Simulation summary

[PBEsol on HSE06 geometries] 4H-carborundum (P63mc), defect pair of scandium incorporated on the silicon sublattice and arsenic incorporated on the silicon sublattice, 4H polytype, charge +1, spin 1/2, on the hexagonal site of Si and the quasi-cubic site of Si, about Cs symmetry, nucleus: C with 4 Si at 1.87 to 1.90 Å, 2.79 Å from the atom with the most spin, mean of 2 alike: ¹³C isotropic hyperfine parameter a_iso = 9.29 MHz, axial component b of the carbon-13 hyperfine tensor (A∥ = a + 2b) = 6.89 MHz, ∫(ρ↑ − ρ↓) dV over the atom's Voronoi cell = 0.064 electrons
[r²SCAN on HSE06 geometries] C (Fd-3m), Mo on C's site, charge 0, spin 1, about Td symmetry, nucleus: C with 4 C at 1.53 to 1.55 Å, 4.38 Å from the atom with the most spin, mean of 12 alike (remark: in a test radical the isotropic part was over 25% off the all-electron value): ¹³C isotropic hyperfine parameter a_iso = 0.73 MHz, axial component b of the carbon-13 hyperfine tensor (A∥ = a + 2b) = 0.22 MHz